Simulation summary

When AlGaCu$_2$Te$_4$ (space group C2, #5) is calculated with an optimally tuned hybrid (PBE-based, with a spin-orbit correction), the calculated excess of the least direct gap over the band gap, by the optimally tuned hybrid is 0.00 eV.